Simulation summary

At the r2SCAN level, InWO (space group R-3m) shows a magnetization M of 0.00 μB per atom. At the r2SCAN level, Ca2MnCuZn2Si2 (space group Pmmn) shows a magnetization M of 0.00 μB per atom. At the r2SCAN+rVV10 level, Cu2SnTaTe5 (space group P63mc) (remark: the magnetic order is undecided) shows a magnetization M of 0.00 μB per atom. At the r2SCAN level, Ti3Si (space group I-4) shows a magnetization M of 0.00 μB per atom.